First-principles data

The reaction B-N + HBr → B-Br + H-N of one molecule with one B-N bond in amorphous sp²-bonded BN (at one 1.48 Å bond picked as typical, with the attacked B bonded to 3 N, and the leaving N to 3 B at angles of 105° and 108° to the bond, before the molecule comes) was studied in r2SCAN+rVV10 (remark: the glass is a bond-switching model), where its attacked-B Bader charge equals 2.27 e and its Bader charge on the leaving N atom equals -2.28 e.